First-principles data

Compound	System	Theory	Remark	Transition level above valence band of amorphous InGaZnO4 (+2/-1) [eV]
an O vacancy with added N near the interface of amorphous SiO2 on amorphous InGaZnO4	2.2 Å into the amorphous InGaZnO4 from interface 1	HISS	one site in one model; includes a wider rearrangement of the stack; the same calculation in HSE06 missed its lab check	2.42